compound & space group & case & functional & remark & energy of formation [eV] \\
\hline
K3Cu3P2 & R-3m & neutral He interstitial, 32-atom cell, from the pure elements & r2SCAN & - & 0.7 \\
TaWMo$_{2}$S$_{8}$ & Pm & neutral $\mathrm{V_{Mo}}$ (site 1 of 2), 24-atom supercell, referenced to the pure elements & r²SCAN+SOC & doubtful: it includes the strain energy of another functional's geometry & 6.4 \\
Zr$_{3}$Ti$_{3}$NiSb$_{2}$ & P31m & neutral $\mathrm{Sb_{Ti}}$, 27-atom supercell, referenced to the pure elements & PBEsol & - & 0.1 \\
In2Ga2P3As & Amm2 & neutral P vacancy (site 2 of 2), 32-atom cell, from the pure elements & r2SCAN & - & 2.7 \\
Bi$_{4}$V$_{2}$O$_{11}$ & P-1 & neutral vanadium-on-Bi antisite (site 2 of 2), 34-atom supercell, referenced to the pure elements & BEEF-vdW & doubtful: it includes the strain energy of another functional's geometry & -1.5 \\
VW3 & Fm-3m & neutral W vacancy (next to 8 W), 32-atom cell, W-rich & OFR2 & doubtful: it includes the strain energy of another functional's geometry & 4.5 \\
Ti4NbAl5 & Cm & neutral Nb interstitial, 30-atom cell, from the pure elements & HSE06 & doubtful: it includes the strain energy of another functional's geometry & 2.4 \\
NaYO$_{2}$ & C2/c & neutral $\mathrm{H_{i}}$, 32-atom supercell, referenced to the pure elements & PET-OMat-S (machine-learned potential) & - & 1.5 \\
Ru$_{2}$Co$_{3}$NiAl$_{6}$ & Pmmm & neutral $\mathrm{Ni_{Al}}$ (next to 6 Al, 4 Co, 2 Ni and 2 Ru), 24-atom supercell, referenced to the pure elements & BEEF-vdW & doubtful: it includes the strain energy of another functional's geometry & 1.7 \\
Ti$_{3}$GaC & Cmmm & neutral $\mathrm{V_{Ti}}$ (site 3 of 3), 30-atom supercell, referenced to the pure elements & AM05 & doubtful: it includes the strain energy of another functional's geometry & 3.4 \\
FeOBr & P2/c & neutral $\mathrm{V_{O}}$, 24-atom supercell, referenced to the pure elements & SOGGA & doubtful: it includes the strain energy of another functional's geometry & 2.7 \\
ordered In$_{0.5}$Ga$_{1.5}$Se$_{2}$Te & Cm & neutral $\mathrm{F_{i}}$, 30-atom supercell, referenced to the pure elements & r²SCAN+D4 & - & -2.1 \\